Simulation summary

compound; space group; case; functional; coherence fraction κC/(κP + κC) at 300 K from r2SCAN BTE calculations with one element's mass modified [%]; 4-phonon to total scattering rate ratio τ_4ph⁻¹/τ_tot⁻¹ for heat-carrying modes with one element's mass rescaled (phonon BTE, r2SCAN, 300 K) [%]; mean free path Λ50 at which the normalized cumulative κ_lat reaches 0.5 (r²SCAN BTE, one element's mass modified, T = 300 K) [nm]; κph,a (300 K, r2SCAN BTE, modified mass for one atomic species) [W/(m·K)]; κL along b at 300 K (r2SCAN, phonon BTE, modified mass for one element) [W/(m·K)]; r²SCAN Boltzmann transport lattice thermal conductivity κ_lat along c at 300 K with an artificial mass for one element [W/(m·K)]
MgBe2Se3; Cc; temperature: 300, mass of: Be, mass: 65.4; Boltzmann equation in r²SCAN+rVV10, with Be's mass set to 65.4; 1.63; 7.0; 98.5; 12.18; 11.97; 12.13
Cd2SnSiP4; I-4; temperature: 300, mass of: Si, mass: 72.6; Boltzmann equation in r²SCAN+rVV10, with Si's mass set to 72.6; 0.00; 15.0; 326.3; 14.06; 14.06; 12.32
CdIn2GeN4; I-42m; temperature: 300, mass of: N, mass: 100.0; Boltzmann equation in r²SCAN+rVV10, with N's mass set to 100; 0.54; 5.6; 125.7; 22.22; 22.22; 21.74
GaGeO3; P-31m; temperature: 300, mass of: Ge, mass: 28.1; Boltzmann equation in r²SCAN, with Ge's mass set to 28.1; 1.73; 3.1; 209.9; 30.06; 30.06; 22.02
CsAcNb2O7; P4/mmm; temperature: 300, mass of: Ac, mass: 138.9; Boltzmann equation in r²SCAN, with Ac's mass set to 138.9; 14.10; 13.9; 3.1; 3.92; 3.92; 0.93
YGa3N4; Cm; temperature: 300, mass of: Ga, mass: 27.0; Boltzmann equation in r²SCAN, with Ga's mass set to 27; 0.00; 2.0; 59.8; 22.20; 40.66; 20.77
CaCd4O5; I4/m; temperature: 300, mass of: Ca, mass: 112.4; Boltzmann equation in r²SCAN, with Ca's mass set to 112.4; 5.62; 15.1; 75.2; 9.96; 9.96; 9.33
Al2SiTe; I-42d; temperature: 300, grain: 50, mass of: Al, mass: 69.7; Boltzmann equation in r²SCAN, with Al's mass set to 69.7; 0.71; 10.6; 169.7; 14.49; 14.49; 13.57
CuBSeS; Cc; temperature: 300, mass of: Se, mass: 32.1; Boltzmann equation in r²SCAN, with Se's mass set to 32.1; 2.26; 7.6; 198.5; 8.90; 8.56; 9.90
RaSc2F8; C2/m; temperature: 300, mass of: Ra, mass: 137.3; Boltzmann equation in r²SCAN, with Ra's mass set to 137.3; 22.00; 7.0; 7.8; 2.86; 2.43; 3.14
Ag2Ga2SeS3; C2; temperature: 300, mass of: Se, mass: 32.1; Boltzmann equation in r²SCAN+rVV10, with Se's mass set to 32.1; 17.96; 27.7; 3.9; 0.71; 0.68; 0.75
SrLu2S4; Pnma; temperature: 300, mass of: S, mass: 79.0; Boltzmann equation in r²SCAN, with S's mass set to 79; 7.27; 7.0; 22.3; 1.56; 3.98; 1.96
MoTeS; P-3m1; temperature: 300, mass of: Mo, mass: 300.0; Boltzmann equation in r²SCAN+rVV10, with Mo's mass set to 300; 0.11; 2.7; 111.3; 31.94; 31.94; 0.66
TiGeO4; Cmmm; temperature: 300, mass of: Ti, mass: 72.6; Boltzmann equation in r²SCAN, with Ti's mass set to 72.6; 2.40; 6.5; 24.0; 13.85; 15.37; 27.74
AgIn2AsTe2; I-4m2; temperature: 300, mass of: As, mass: 124.1; Boltzmann equation in r²SCAN+rVV10, with As's mass set to 124.1; 4.47; 30.6; 20.0; 2.40; 2.40; 1.37
hexagonal ZIS; P-3m1; temperature: 300, mass of: S, mass: 79.0; Boltzmann equation in r²SCAN+rVV10, with S's mass set to 79; 4.08; 13.0; 25.4; 4.88; 4.88; 0.66
ordered GeSe0.75S0.25; P-1; temperature: 300, mass of: S, mass: 79.0; Boltzmann equation in r²SCAN+D4, with S's mass set to 79; 4.00; 11.0; 27.6; 4.96; 5.15; 2.01
Cu2Al2TeS3; C2; temperature: 300, mass of: Al, mass: 69.7; Boltzmann equation in r²SCAN, with Al's mass set to 69.7; 1.71; 12.7; 167.1; 7.64; 6.12; 6.90
Cu2CdGeTe2S2; C2; temperature: 300, mass of: Te, mass: 79.0; Boltzmann equation in r²SCAN, with Te's mass set to 79; 2.22; 12.8; 167.0; 3.94; 3.97; 4.06
GeS2; Ibam; temperature: 300, mass of: S, mass: 204.2; Boltzmann equation in r²SCAN+rVV10, with S's mass set to 204.2; 3.63; 21.4; 21.9; 0.39; 0.49; 10.61
MgHg2ZnSe4; I-4; temperature: 300, mass of: Hg, mass: 112.4; Boltzmann equation in r²SCAN+rVV10, with Hg's mass set to 112.4; 15.07; 35.1; 12.4; 0.86; 0.86; 1.01
Ga2GeS; I-42d; temperature: 300, mass of: S, mass: 79.0; Boltzmann equation in r²SCAN, with S's mass set to 79; 2.00; 8.3; 80.0; 9.32; 9.32; 8.95
Ga2AlSb3; I-4m2; temperature: 300, mass of: Ga, mass: 114.8; Boltzmann equation in r²SCAN+rVV10, with Ga's mass set to 114.8; 0.53; 12.5; 336.7; 21.43; 21.43; 13.56
CdSiP2; I-42d; temperature: 300, mass of: Si, mass: 118.7; Boltzmann equation in r²SCAN+rVV10, with Si's mass set to 118.7; 0.55; 12.3; 349.2; 18.46; 18.46; 18.03